| Compound | Symmetry | Method | Bulk modulus [GPa] |
|---|---|---|---|
| Sn3Ge6Si5 | R3m | PET-MAD-S 1.6 (machine-learned potential) | 64 |
| rhombohedral WPt$_2$Al$_4$ | R$\bar{3}$m, No. 166 | DFT (PBEsol) | 171 |